First-principles data

According to DFT-PBE, ZrHfO4 (P-4m2) (at 9 GPa) (remark: without LO-TO splitting) has a highest phonon wavenumber at q = 0 (without LO–TO splitting) of 670 cm⁻¹.

At the GFN1-xTB (tight binding) level, CdPb4Se5 (I-4m2) (remark: without LO-TO splitting) shows a highest phonon wavenumber at q = 0 (without LO–TO splitting) of 184 cm⁻¹.

According to PET-MAD-S 1.6 (machine-learned potential), SiSn (Pmma) (remark: without LO-TO splitting) has a highest phonon wavenumber at q = 0 (without LO–TO splitting) of 428 cm⁻¹.

At the PET-OMat-S+D3(BJ) (machine-learned potential) level, TiWO5 (C2) (remark: without LO-TO splitting) shows a highest phonon wavenumber at q = 0 (without LO–TO splitting) of 912 cm⁻¹.

At the DFT-PBEsol level, monoclinic indium germanate (+1% strain along the [001] axis, no transverse cell relaxation) (remark: without LO-TO splitting) shows a highest phonon wavenumber at q = 0 (without LO–TO splitting) of 970 cm⁻¹.

According to DFT-PBEsol, Al2NP (P3m1) ([0001], [1-100] shear strain component = +4.5%) (remark: without LO-TO splitting) has a highest phonon wavenumber at q = 0 (without LO–TO splitting) of 646 cm⁻¹.

According to MACE-MPA-0 (machine-learned potential), CTiO4 (F-43m) (remark: without LO-TO splitting) has a highest phonon wavenumber at q = 0 (without LO–TO splitting) of 1015 cm⁻¹.

According to DFT-PBEsol, ordered Hf0.5Zr0.5N (P4/mmm) (ε_biax = +1.6% in the (001) plane) (remark: without LO-TO splitting) has a highest phonon wavenumber at q = 0 (without LO–TO splitting) of 539 cm⁻¹.